Simulation summary

* MgO, lithium substitutional on magnesium adjacent to a nitrogen substitutional on oxygen, charge 0, spin 1, about C2v symmetry, nucleus: Mg with 5 O at 2.03 to 2.12 Å and 1 N at 2.19 Å, 2.19 Å from the atom with the most spin, mean of 4 alike: PBEsol on HSE06 geometries (remark: the sign means little, as η is near 1) ²⁵Mg nuclear quadrupole coupling constant 0.03 MHz